Computed values

r²SCAN predicts that Tl2SrO4 (Fd-3m) has a formation energy from the elements of -1.4 eV per atom.
As measured, CaSnO3 (Pnma) has a density of 5.572 g/cm³ (perovskite type, X-ray cell volume). r2SCAN+rVV10 predicts that CaSnO3 (Pnma) has a volumetric mass density of 5.60 g/cm³, an energy above the lowest-energy combination of other phases of -31 meV/atom and an atomization energy per atom of 5.42 eV per atom.